{"compound": "α-quartz SiO2(0001) with 9.7 F per nm²", "system": "etch step (*O)SiF3 + F(g) → *O• + SiF4(g) (F• breaking the last Si-O back bond, from the Si side; once the site has reacted with 1 HF), 1.44 nm² cell", "method": "r2SCAN+rVV10", "remark": "not checked against measurements", "adsorption energy of the unreacted molecule (negative = exothermic) [eV]": -0.13, "reaction energy from the separated reactants to the separated products [eV]": -0.62, "energy change from the separated reactants to the products as adsorbed, desorption not included [eV]": -1.11, "desorption energy (E_des) of the gas-phase product [eV]": 0.49}
{"compound": "Si(110), with one H on each top Si atom", "system": "etch step (*Si)(*SiH)2SiI + I(g) → (*SiH)2SiI2 + *Si• (I• breaking the Si-Si back bond), 1.25 nm² cell", "method": "RPBE//r2SCAN+rVV10", "remark": "not checked against measurements; without the halogen atom's spin-orbit coupling", "adsorption energy of the unreacted molecule (negative = exothermic) [eV]": -0.26, "reaction energy from the separated reactants to the product [eV]": 0.04}